Al (Fm-3m), Cu on Al's site | DFT (r2SCAN) | Cu magnetic moment 0 μB | relaxation volume -5.8 Å3 | nearest Cu–Al separation 2.78 Å